PBE+D3 predicts that LiCaGaAs2 (P3m1) (biaxially strained by -3.6% in the (0001) plane) has an elastic strain energy of 21.04 meV per atom and an average in-plane stress (tensile positive) of -4.739 GPa. r²SCAN predicts that a two-dimensional crystal of HfTiSe2Te2 (+2% equibiaxial in-plane strain) has an electron work function of 5.01 eV. PBE gives FePd2 (P-3m1) a computed Eg of 0.00 eV. PBEsol predicts that NiRuAl5 (R3m) has a mass density of 4.847 g/cm3, a nearest-neighbor distance averaged over all atoms of 2.584 Å, a cell parameter a of 2.809 Å, a lattice parameter c of 44.33 Å and an average Ru-site bond length (12 nearest neighbors) of 2.680 Å. PBE gives NiPt (R-3m) (AFM stacking of FM (11-20) layers) (remark: doubtful) a density of states within about 0.4 eV of the Fermi energy of 1.817 states/eV per atom. rSCAN predicts that a sheet of FeRhO4 has an electron work function of 7.31 eV. PBEsol predicts that Hf3SnO8 (P-1) has a mean atomic volume of 13.8 Å³/atom. PBE predicts that RbFeTe2 (C2/c) (+0.75% biaxial strain in the (100) plane) has a net magnetization of 0.00 μB per atom.